According to r2SCAN + T-matrix and Boltzmann transport, F_i in c-BN (q = -1, n_def = 1 × 10²⁰ cm⁻³, no scattering by free carriers) (remark: this method missed its lab check on dopants that give free carriers; the defect's scattering is probably a little low) has an average inverse relaxation time for phonon-defect scattering at 3 THz of 0.61 ns⁻¹, an average inverse relaxation time for phonon-defect scattering at 4 THz of 2.0 ns⁻¹, an average inverse relaxation time for phonon-defect scattering at 6 THz of 14 ns⁻¹, an average inverse relaxation time for phonon-defect scattering at 8 THz of 370 ns⁻¹, an average inverse relaxation time for phonon-defect scattering at 12 THz of 140 ns⁻¹ and an average inverse relaxation time for phonon-defect scattering at 16 THz of 180 ns⁻¹.